r²SCAN run on Ca2Fe12P7 [P-6] (remark: the magnetic order is undecided) finished: total magnetic moment per atom = 0.17 μB/atom
r²SCAN run on RuRhGeAs3 [Pm] finished: total magnetic moment per atom = 0.00 μB/atom
r²SCAN run on Ba4Pd11Cd2H2 [C2/m] finished: total magnetic moment per atom = 0.00 μB/atom
r²SCAN run on SrNi4Al [Cmmm] finished: total magnetic moment per atom = 0.00 μB/atom
r2SCAN+rVV10 run on PtW₆Mo₁₂Se₃₆ [P3m1] finished: total magnetic moment per atom = 0.00 μB/atom
r²SCAN run on TbPtSn [Pnma] (remark: 4f moments left out) finished: total magnetic moment per atom = 0.00 μB/atom
r2SCAN+rVV10 run on Rb₂LiLuCl₆ [I4/m] finished: total magnetic moment per atom = 0.00 μB/atom
r²SCAN run on Pb₂PdCl₆ [C2/m] finished: total magnetic moment per atom = 0.00 μB/atom
PBE run on BaY₄Ga₅ [Cmcm] finished: total magnetic moment per atom = 0.00 μB/atom
r2SCAN+rVV10 run on TlSi₃As₃ [Pbam] finished: total magnetic moment per atom = 0.00 μB/atom
r²SCAN run on Zr₉Ni₈ [Immm] finished: total magnetic moment per atom = 0.00 μB/atom
r²SCAN run on ZrAl3-type Pd₃Tl [I4/mmm] finished: total magnetic moment per atom = 0.00 μB/atom
r²SCAN run on NdIr₂P₂ [P4/nmm] (remark: 4f moments left out) finished: total magnetic moment per atom = 0.00 μB/atom
r2SCAN+rVV10 run on Ag5Ga5Te6S4 [P2] finished: total magnetic moment per atom = 0.00 μB/atom
r2SCAN+rVV10 run on Re₃TeSe₄ [P-1] finished: total magnetic moment per atom = 0.00 μB/atom
r²SCAN run on LaZrN2 [I41/amd] finished: total magnetic moment per atom = 0.00 μB/atom